First-principles data

amorphous InGaZnO4 (cooled at 3 K/ps), O atom (neighbours Zn at 1.90 Å (which has 5 O), Zn at 2.00 Å (4 O), In at 2.13 Å (5 O); 2.42 Å from the defect) at an O vacancy holding one H (charge -1; as H on metal; the missing O was bonded to 2 Ga and 1 Zn; nearest metals Zn at 1.4 Å, Ga at 1.4 Å, Ga at 2.0 Å, Zn at 3.4 Å and Zn at 3.7 Å); LAK on r2SCAN geometries (remark: such values missed their lab check; a learned potential made the glass; it may ionize in a larger cell; metals trap two of the electrons, and in HSE06 such forms are almost never as stable as charge +1); C_Q(¹⁷O): -2.40 MHz; asymmetry parameter η of the electric field gradient tensor: 0.07
gas-phase dissociative electron attachment e⁻ + Rh(MeCp)(CO) → Rh(CO)⁻ + MeCp; ωB97M-V//ωB97X-D3(BJ) (remark: not checked against measurements; a ground state's spin is unsure); thermochemical threshold E_th(0 K): 1.98 eV
PtI4 (space group Pbca); rev-vdW-DF2 (remark: not checked against measurements); heat of formation at 298 K from solid platinum and I2 gas at 1 bar, with harmonic phonons: -0.428 eV/atom
bare Ir(111), C atom (bonded to 3 H and N; one of 4 alike) of intact adsorbed SiMe2(NMe2)2, coverage 0.98 per nm²; RPBE ΔSCF on r2SCAN+rVV10 geometries (remark: its lab check passed, but had no case like this); C 1s binding energy (referenced to the Fermi level, calibrated to one measured line): 285.51 eV
ion-pair production in the gas phase (e + TiF₂(NH₃) → TiF(NH₃)⁺ + F⁻ + e); CCSD(T)//ωB97X-D3(BJ) (remark: not checked against measurements); thermochemical threshold E_th(0 K): 9.24 eV
MnP-type iridium monosilicide, after r2SCAN structural relaxation, unit cell with b < a < c; r²SCAN (remark: the lattice has imaginary phonons at 295 K in one or more functionals); ⟨v_F⟩: 5.06 ×10⁵ m/s
Al₃Pd₂ (space group P3̄m1, #164), randomly distributed Al vacancies, mean over directions with stationary atoms, defect-to-lattice-site ratio 6.0:100, or 10% of the aluminum positions; PBEsol + Kubo-Greenwood (remark: not checked against measurements); ρ_0: 53.4 uOhm cm; residual resistivity per unit defect concentration: 8.9 μΩ cm per % of sites
SiH3(NMe2)/W(110) adsorption system with no coadsorbates, coverage 0.88 × 10¹⁴ cm⁻², molecular state; rev-vdW-DF2; shortest Si-W bond length between adsorbate and surface: 2.56 Å